Crystal, Space group, experiment, Functional, Result
gamma-TiAl, "P4/mmm, #123", -, PET-OMat-S (machine-learned potential), elastic constant C44 115.2 GPa
Cs2AuBiI6, "P4/mmm, #123", -, MACE-MPA-0 (machine-learned potential), elastic constant C44 5.24 GPa; Poisson's ratio (Hill average) 0.297; longitudinal speed of sound in a polycrystal 2.199 km/s; transverse speed of sound in a polycrystal 1.183 km/s; elastic Debye temperature 108.7 K
CrMoO6, "P4/mmm, #123", -, PET-OMAD-S (machine-learned potential), elastic constant C44 69.54 GPa
ordered Hf0.5Ti0.5N, "P4/mmm, #123", -, PET-MAD-S 1.6 (machine-learned potential), elastic constant C44 98.73 GPa; Poisson's ratio (Hill average) 0.252; longitudinal speed of sound in a polycrystal 6.545 km/s; transverse speed of sound in a polycrystal 3.769 km/s; elastic Debye temperature 565.4 K
In4TeSe2S, P3m1, -, MACE-MPA-0+D3(BJ) (machine-learned potential), elastic constant C44 7.37 GPa; Poisson's ratio (Hill average) 0.293
ZnSnSSe, P4/mmm, -, PET-MAD-S 1.6 (machine-learned potential), elastic constant C44 20.94 GPa; Poisson's ratio (Hill average) 0.300; longitudinal speed of sound in a polycrystal 4.272 km/s; transverse speed of sound in a polycrystal 2.282 km/s; elastic Debye temperature 272.0 K
rocksalt NbC, "Fm-3m, #225", "C44 = 150 GPa (rock salt, single crystal), Poisson's ratio = 0.21 (fcc), Debye temperature = 742 K (from elastic constants, per gram-atom basis, average or preferred value)", r2SCAN, elastic constant C44 170.9 GPa; Poisson's ratio (Hill average) 0.232; longitudinal speed of sound in a polycrystal 8.745 km/s; transverse speed of sound in a polycrystal 5.167 km/s; elastic Debye temperature 756.1 K
ordered CdSe0.5Te0.5, "P-4m2, #115", -, Stillinger-Weber (force field), elastic constant C44 28.76 GPa; Poisson's ratio (Hill average) 0.281; longitudinal speed of sound in a polycrystal 3.702 km/s; transverse speed of sound in a polycrystal 2.044 km/s; elastic Debye temperature 216.5 K